Calculated properties

Q: What does MS2 give for WCrNi in Imma?
A: The density of states within about 0.2 eV of the Fermi level is 1.100 states/eV per atom.

Task: estimate the MS-B86bl result for Ca1 Mg1 in Pm3̄m.
Answer: density of states within about 0.2 eV of the Fermi level 0.863 states/eV per atom

Q: What does AM05 give for Y2Ni4In3 in P-3m1?
A: The density of states within about 0.2 eV of the Fermi level is 0.644 states/eV per atom.

Task: estimate the DFT (LDA) result for Ag2 Co1 Cu2 in I4/mmm (biaxially strained by -1% in the (001) plane).
Answer: density of states within about 0.2 eV of the Fermi level 0.786 states/eV per atom, spin polarisation near the Fermi level -64.35 %, largest spin moment on one atom 1.395 μB, orbital moment of the most magnetic element 0.109 μB, energy relative to the unstrained cell 0.614 meV/atom and mean in-plane stress, positive in tension -0.884 GPa